## initially bare (101̄0) surface of AlN after replacing 4.3 N per nm² with 3 Cl each, removal of one surface atom as AlCl3(g), 0.93 nm² surface cell
r2SCAN+rVV10 results
remark: not checked against measurements; a rebuilt layer, which a real surface needn't reach; an upper bound
minimum removal energy over the sites sampled, any ligands coming from the surface: 1.71 eV

## bare platinum(111), reaction Ru(dmbd)(CO)3 → Ru(CO)3* + dmbd* (Ru(dmbd)(CO)3 = tricarbonyl(2,3-dimethylbutadiene)ruthenium), 1.07 nm² supercell
rev-vdW-DF2//r2SCAN+rVV10 results
remark: not checked against measurements; its electronic state is in doubt
reaction energy with the products still adsorbed, referenced to the separated reactants: -1.48 eV